compound, space group, case, theory, remark, result
trigonal HgCd₃S₂Te₂, #156, -, MACE-MPA-0 (machine-learned potential), -, bulk modulus K 39 GPa
monoclinic CsKLi₂ZrSe₄, #3, -, r²SCAN+SOC, -, average volume per atom 31.0 Å^3/atom
monoclinic CsRbSnBrCl₃I₂, #5, -, WC, doubtful: it includes the strain energy of another functional's geometry, enthalpy of formation -1.35 eV atom⁻¹
tetragonal Ir-Pt compound IrPt₄, #87, "uniaxial strain ∥ [110]: +2%, transverse dimensions constant", DFT-r2SCAN, -, calculated energy band gap 0.00 eV
Sc2ZnAg, Fm-3m, -, WC, -, density of states within about 0.2 eV of the Fermi energy 0.915 states/eV per atom; mean Fermi velocity ⟨vF⟩ 3.644 10⁵ m/s
tetragonal Pd-Hg compound Pd₃Hg, #139, -, DFT-r2SCAN, -, lowest zone-center optical phonon frequency (negative if imaginary) 114.5 cm-1
orthorhombic indium aluminum nitride In₂AlN₃, #36, -, DFT-HSE06, -, calculated energy band gap 2.07 eV
orthorhombic CsAlSeS, #40, under uniaxial strain of +0.5% in the [001] direction, MACE-MPA-0 (machine-learned potential), -, average volume per atom 37.1 Å^3/atom
monoclinic KC₂N₂Br, #12, -, DFT-HSE06, -, calculated energy band gap 6.73 eV
rhombohedral barium lanthanum ruthenium oxide Ba₂LaRuO₆, #148, biaxially strained by +0.75% in the (0001) plane, GW (G0W0 from r²SCAN), not the ground state, calculated energy band gap 1.87 eV
MgSn2Zn4O7, R3m, -, MACE-MPA-0 (machine-learned potential), -, average volume per atom 14.0 Å^3/atom
monoclinic Mg₂Cd₂HgSeTe₄, #8, biaxially strained by -1% in the (010) plane, DFT-PBEsol, -, average volume per atom 32.2 Å^3/atom
rhombohedral V-Mo compound V₄Mo, #166, external pressure of 4 GPa, PET-OMAD-S (machine-learned potential), -, lowest zone-center optical phonon frequency (negative if imaginary) 178.7 cm-1
trigonal Pt-Pd compound PtPd₂, #164, biaxially strained by +3% in the (0001) plane, DFT-HSE06, -, calculated energy band gap 0.00 eV
CsK3H4, I4/mmm, +2.4% biaxial strain in the (001) plane, HISS, -, calculated Eg^dir 4.008 eV
Na2CsNbO4, I-42m, -1% biaxial strain in the (001) plane, DFT-PBEsol, -, "lowest zone-center optical phonon frequency (negative if imaginary) 93.16 cm-1; orientationally averaged electronic relative permittivity εr,∞ 3.025; long-wavelength index of refraction (isotropic average) 1.739; birefringence Δn (ne − no) 0.011"